First-principles data

AlC$_4$N$_2$H$_4$Br$_3$ (No. 15) was studied in r2SCAN+rVV10, where its first moment of the normalized aluminum partial phonon density of states equals 337 cm-1, its first moment of the normalized carbon partial phonon density of states equals 862 cm-1, its first moment of the normalized nitrogen partial phonon density of states equals 750 cm-1, its first moment of the normalized hydrogen partial phonon density of states equals 1685 cm-1 and its first moment of the normalized bromine partial phonon density of states equals 104 cm-1.